| crystal | case | theory | partial charge on Ir from IAO population analysis [e] | average net charge per Cl ligand from IAO population analysis [e] | IAO group charge averaged over the water ligands [e] | highest IAO charge on any H atom [e] |
|---|---|---|---|---|---|---|
| [IrCl₃(H₂O)₃] (solvent: water) | octahedral, S = 0 | ωB97M-V/SMD//B3LYP-D4 with no outer waters | 1.09 | -0.58 | 0.22 | 0.446 |